According to RPBE//rev-vdW-DF2, the reaction Al(N(CH3)2)(CH3)* → Al(CH3)* + N(CH3)2* on Al-terminated Al3Ta(110) has an activation barrier from the adsorbed reactant of 0.88 eV.
At the r2SCAN+rVV10 level, monoclinic HfO2 (P21/c) alloyed with Ti at 12.5% of the metal sites (epitaxially strained to the (001) plane of the polar phase at -2% biaxial strain, in its own lowest-energy orientation, single Hf28Ti4O64 SQS) (remark: not checked against measurements) shows a calculated band gap (counting any defect levels) of 3.5 eV.